First-principles data

crystal, system, functional, remark, result
gas-phase abstraction Ru(EtCp)(dmpd) + OH → Ru(CH3C(CH2)CHC(CH2)CH2)(EtCp) + H2O, "dmpd: 2,4-dimethylpentadienyl", ωB97M-V//ωB97X-D3(BJ), this method missed its lab check on transition metals' reaction enthalpies, "enthalpy change from reactants to products at 298 K -93.2 kJ/mol; Δ_rG(100 °C, 1 bar) -98.4 kJ/mol; Δ_rG(200 °C, 1 bar) -99.3 kJ/mol; Δ_rG(300 °C, 1 bar) -100.1 kJ/mol; Δ_rG(400 °C, 1 bar) -100.8 kJ/mol"
the gas-phase reaction Ge(OiPr)4 + NH3 → Ge(NH2)(OiPr)3 + iPrOH, -, r²SCAN-D4//PBE0-D3(BJ), not checked against measurements, "reaction enthalpy change, ΔH_rxn (298 K) 32.5 kJ/mol"
the gas-phase reaction Ru(chd)(CO)2 + Si(OH)3(Si(OH)3) → Ru(Si(OH)3)2(chd)(CO)2, "second reactant: a molecular model of an oxygen vacancy, which is an Si-Si bond; surface modeled: silica; chd: 1,3-cyclohexadiene", PW6B95-D3(BJ)//ωB97X-D3(BJ), not checked against measurements, enthalpy change from reactants to products at 298 K -172.3 kJ/mol
gas-phase reaction Ni(EtCp)2 → Ni(EtCp)(CH3) + cyclo[C(CH2)CHCHCHCH], -, r²SCAN-D4//PBE0-D3(BJ), not checked against measurements, molar enthalpy of reaction at 298 K 259.2 kJ/mol
the gas-phase insertion RhCl(CO)2 + SiH2 → Rh(SiH2Cl)(CO)2, -, PBE0-D3(BJ)//ωB97X-D3(BJ), the same calculation in ωB97M-V missed its lab check on transition metals' reaction enthalpies; the bond is only partly broken in the product, enthalpy change from reactants to products at 298 K -315.3 kJ/mol
gas-phase reaction CuCl + CH3 → Cu + CH3Cl, -, ωB97M-V//ωB97X-D3(BJ), this method missed its lab check on transition metals' reaction enthalpies, "enthalpy change from reactants to products at 298 K 15.8 kJ/mol; Δ_rG(100 °C, 1 bar) 28.1 kJ/mol; Δ_rG(200 °C, 1 bar) 31.8 kJ/mol; Δ_rG(300 °C, 1 bar) 35.6 kJ/mol; Δ_rG(400 °C, 1 bar) 39.5 kJ/mol"
gas-phase reaction SeH(NiPr2) → SeH(NHiPr) + propene, -, r²SCAN-D4//PBE0-D3(BJ), not checked against measurements, "reaction enthalpy change, ΔH_rxn (298 K) 66.4 kJ/mol"
gas-phase reaction Te(OEt)2 → TeH(OEt) + MeCHO, -, PBE0-D3(BJ), not checked against measurements, "reaction enthalpy change, ΔH_rxn (298 K) 51.4 kJ/mol; reaction entropy at 298 K and 1 bar 191 J/(mol K)"
gas-phase reaction Ru(CH2CHCH2)2(cod) → Ru(CH2CHCH2)2 + cod, "cod: 1,5-cyclooctadiene", rev-vdW-DF2//PBE0-D3(BJ), not checked against measurements; a ground state's spin is unsure, molar enthalpy of reaction at 298 K 242.4 kJ/mol
gas-phase reaction TeEt2 + HF → TeEtF + C2H6, -, ωB97M(2)//PBE0-D3(BJ), not checked against measurements, "reaction enthalpy change, ΔH_rxn (298 K) 6.0 kJ/mol"
gas-phase reaction AlMe3 + H2S → AlMe2(SH) + CH4, -, r²SCAN-D4//PBE0-D3(BJ), not checked against measurements, "reaction enthalpy change, ΔH_rxn (298 K) -126.0 kJ/mol"
gas-phase protolysis Si(CH3)3(N(CH3)2) + HI → SiI(CH3)2(N(CH3)2) + CH4, -, r²SCAN-D4//ωB97X-D3(BJ), -, enthalpy change from reactants to products at 298 K -111.7 kJ/mol
gas-phase reaction cyclo[CH2CH2CH2CH2CH2] → cyclo[CH2CH2CH2CHCH] + H2, -, RPBE//PBE0-D3(BJ), not checked against measurements, molar enthalpy of reaction at 298 K 92.5 kJ/mol
the gas-phase reaction BH2(NEtMe) → BH3 + MeN=CHMe, -, r²SCAN-D4//PBE0-D3(BJ), not checked against measurements, "reaction enthalpy change, ΔH_rxn (298 K) 241.0 kJ/mol"
gas-phase reaction InCl2(StBu) → InCl2(SH) + Me2C=CH2, -, ωB97M(2)//PBE0-D3(BJ), not checked against measurements, "reaction enthalpy change, ΔH_rxn (298 K) 80.9 kJ/mol"
"MoO2I2 + SiCl2 → MoO2(SiCl2I)I (insertion, gas phase)", -, r²SCAN-D4//ωB97X-D3(BJ), "the same calculation in ωB97M-V missed its lab check on transition metals' reaction enthalpies; a species has a lower, rearranged form", enthalpy change from reactants to products at 298 K -107.7 kJ/mol